Computed values

Compound, Symmetry, Case, experiment, Method, Remark, Result
BN₃Ti₄, "Pm3̄m, #221", -, -, r2SCAN, -, density ρ 5.118 g cm⁻³; average nearest-neighbour interatomic distance 2.148 Å; a-axis lattice constant 4.296 Å; average Ti-site bond length (6 nearest neighbors) 2.148 Å
CHgP₂, "P2₁/c, #14", -, -, r²SCAN+rVV10, -, density ρ 5.046 g cm⁻³; average nearest-neighbour interatomic distance 1.834 Å; a-axis lattice constant 6.064 Å; unit-cell edge length b 7.499 Å; c-axis lattice parameter 7.992 Å; β (conventional cell) 96.10 deg
Mg4RhAg, P4/mmm, -, -, r2SCAN, -, density ρ 4.746 g cm⁻³; average nearest-neighbour interatomic distance 2.761 Å; average Rh-site bond length (8 nearest neighbors) 2.694 Å
Br₄I₂K₂Te, "I4/mmm, #139", -, -, r2SCAN, -, density ρ 3.784 g cm⁻³; average nearest-neighbour interatomic distance 3.018 Å; a-axis lattice constant 7.716 Å; c-axis lattice parameter 11.49 Å; mean separation ⟨d⟩ between potassium and its 12 closest neighbors 3.927 Å
manganese tungsten oxide, "P1̄, #2", -, "MnWO4 (huebnerite, P2/c): density 7.18 g/cm³", r2SCAN, not the ground state, density ρ 7.327 g cm⁻³; average nearest-neighbour interatomic distance 1.884 Å; unit-cell edge length b 4.983 Å; c-axis lattice parameter 5.754 Å; average Mn-site bond length (4 nearest neighbors) 2.108 Å
ordered ZnSn₀.₂₅Ge₀.₇₅N₂, "P1, #1", -, -, HSE06, -, density ρ 6.207 g cm⁻³; average nearest-neighbour interatomic distance 1.910 Å; a-axis lattice constant 5.250 Å; unit-cell edge length b 5.552 Å; c-axis lattice parameter 6.517 Å; mean separation ⟨d⟩ between germanium and its 4 closest neighbors 1.865 Å
Co₂NbZn, "Fm3̄m, #225", +2.4% biaxial strain in the (001) plane, -, r2SCAN, -, density ρ 8.843 g cm⁻³; average nearest-neighbour interatomic distance 2.565 Å; minimum first-shell coordination distance d_min of Zn 2.565 Å; d_max from Zn to its first coordination shell 2.565 Å; lattice strain perpendicular to the (001) planes -2.944 %
PbS₃SnTl₂, "Cm, #8", -, -, r2SCAN, -, density ρ 6.988 g cm⁻³; average nearest-neighbour interatomic distance 2.733 Å; a-axis lattice constant 13.86 Å; unit-cell edge length b 4.136 Å; c-axis lattice parameter 6.925 Å; β (conventional cell) 95.88 deg